DFT results

ordered Sc0.5In0.25Ga0.25N in Pmm2 by HSE06 (remark: doubtful: it includes the strain energy of another functional's geometry) → energy of mixing from ScInN2 and ScGaN2 in the Pmmn structure 33.98 meV/atom